At the MGGAC level, the (100) tetragonal Ni2CuAl surface (I-4m2, tetragonal) (d_slab = 5.3 Å) shows a DOS near E_F (about ±0.2 eV) of 0.716 states/eV per atom.

According to mBEEF, V_{Rh}[0] (11-fold site) in rhombohedral Rh3Ga4 (R-3m, rhombohedral) (Rh-rich case, periodic cell with 28 atoms) (remark: doubtful: it includes the strain energy of another functional's geometry) has a defect formation energy of 1.6 eV.

According to DFT-LDA, the (010) monoclinic RbBr2Cl surface (Cm, monoclinic) (d_slab = 10.2 Å) has a VBM depth below vacuum of 6.5 eV.

According to r2SCAN meta-GGA, As_{P} in mazorite (Ba3P2O8) (1 out of 8) has a lattice constant a of 5.634 Å, a lattice constant c of 21.10 Å and a per-atom volume change ΔV/V_0 of 0.925 %.

At the PET-MAD-S 1.6 (machine-learned potential) level, N_{C}[0] (next to 6 Mo) in trigonal CrMo3C2N2 (P3m1, trigonal) (32-atom cell, chemical potentials of the pure elements) shows a defect formation energy of -1.0 eV.

According to HSE12, the (110) triclinic In6HgTe4 surface (P-1, triclinic) (d_slab = 8.1 Å) (remark: doubtful: this k-mesh is coarse for a metal) has a conduction band minimum below the vacuum level of 3.9 eV.

According to BEEF-vdW, the (101) tetragonal Mg4SnSb surface (P4/mmm, tetragonal) (d_slab = 11.8 Å) (remark: doubtful) has a DOS near E_F (about ±0.2 eV) of 0.514 states/eV per atom.

According to HSE06 hybrid DFT, Cu2ZnGeS2Te2 (Fmm2) has a DOS near E_F (about ±0.4 eV) of 0.023 states/eV per atom.

At the WC level, the (001) tetragonal TiMnSb surface (P4/nmm, tetragonal) (d_slab = 18.1 Å) shows a DOS near E_F (about ±0.2 eV) of 0.514 states/eV per atom.

At the MVS level, the (100) orthorhombic Y2S2Se surface (Immm, orthorhombic) (d_slab = 12.0 Å) shows a VBM depth below vacuum of 5.1 eV.

At the TM level, monoclinic GaAl3As2Sb2 (Cm, monoclinic) (remark: doubtful) shows an electron effective mass of 0.27 m0.

At the DFT (PBEsol) level, the (100) tetragonal HfPtNiZn surface (I-4m2, tetragonal) (d_slab = 9.9 Å) shows a DOS near E_F (about ±0.2 eV) of 0.650 states/eV per atom.

According to r2SCAN+rVV10, P_{Bi} in rhombohedral GeBi2Te4 (R-3m, rhombohedral) (1 out of 8) has a substitution energy E_sub of 1.2 eV.

At the DFT (PBEsol) level, a neutral Au vacancy in Y3AuZn2 (P4/mmm) (24-atom cell) shows a DOS near E_F (about ±0.4 eV) of 0.865 states/eV per atom.

According to N12-SX, the (100) tetragonal MgHg4Se5 surface (I-4m2, tetragonal) (d_slab = 8.7 Å) has a computed smallest valence-to-conduction band gap at the same k-point of 1.462 eV.

At the r2SCAN meta-GGA level, the (11-20) hexagonal RbK2Bi surface (P-6m2, hexagonal) (d_slab = 9.3 Å) shows a conduction band minimum below the vacuum level of 2.6 eV.

At the r2SCAN+rVV10 level, tetragonal Rh2CoAl4 (P4/mmm, tetragonal) shows a DOS near E_F (about ±0.4 eV) of 0.430 states/eV per atom.

At the DFT (PBEsol) level, monoclinic La2ScPdO6 (C2/m, monoclinic) shows a DOS near E_F (about ±0.4 eV) of 0.247 states/eV per atom.

At the rVV10 level, a 2D slab of monoclinic W2S3Se (Pc, monoclinic) (N = 2 layers) shows a computed smallest valence-to-conduction band gap at the same k-point of 1.274 eV.

According to PET-OMAD-S (machine-learned potential), Cu_{Pd} in tetragonal Nb2Pd (P4/nmm, tetragonal) (1 out of 8) has a substitution energy E_sub of 0.7 eV.

At the MACE-MPA-0 (machine-learned potential) level, InGa2AlPN3 (Cm) shows a formation energy of -0.4 eV atom⁻¹.

At the HISS level, Hf_{Pd} in L12 PdCu3 (1 out of 8) shows a DOS near E_F (about ±0.4 eV) of 0.235 states/eV per atom.

At the r2SCAN meta-GGA level, a neutral Y-on-Sc antisite (site 2 of 2) in Y2Sc4InN7 (C2/m) (42-atom cell, from the pure elements) shows a defect formation energy of 0.5 eV.

At the HSE06 hybrid DFT level, orthorhombic GaAl5P3Sb3 (Pmm2, orthorhombic) shows a computed VBM–CBM gap of 0.7 eV.

According to revTPSS, Ga substituting for Si in Pd2Si (Fm-3m) (1 in 8) (remark: doubtful: it includes the strain energy of another functional's geometry) has a substitution energy E_sub of 0.2 eV.

At the HSE06 hybrid DFT level, the (110) tetragonal MgTi4Rh5 surface (P4/mmm, tetragonal) (d_slab = 6.6 Å) (remark: doubtful: it includes the strain energy of another functional's geometry) shows a surface energy γ of 1.7 J m⁻².

At the MACE-MPA-0+D3(BJ) (machine-learned potential) level, Pb substituting for In (site 1 of 2) in In4GaAlAs6 (C222) (1 in 8) shows a substitution energy E_sub of 1.0 eV.

According to HSE06 hybrid DFT, V_{Se}[0] (site 2 of 3) in orthorhombic Pb4Sn2S3Se3 (Pmm2, orthorhombic) (simulation box of 24 atoms) (remark: doubtful: the k-mesh, or the interpolation on it, may be too coarse) has a computed max. energy gap near E_F of 0.246 eV and a computed occupied-unoccupied gap of 0.246 eV.

According to HSEsol, the (010) surface of Ca2Ga3Al (Cm) (6.7 Å film) (remark: doubtful: it includes the strain energy of another functional's geometry) has a surface energy γ of 1.0 J m⁻².

At the DFT (PBEsol) level, orthorhombic TaNbWSi6 (Fmm2, orthorhombic) shows a formation energy of -0.5 eV atom⁻¹.

At the r2SCAN meta-GGA level, monoclinic Zr3Ga3Al (C2/m, monoclinic) shows a smallest interatomic separation of 2.481 Å.

According to HSE06 hybrid DFT, a neutral Mo-on-Nb antisite in TiNbMo6 (P4/mmm) (32-atom cell) has a DOS near E_F (about ±0.4 eV) of 0.502 states/eV per atom.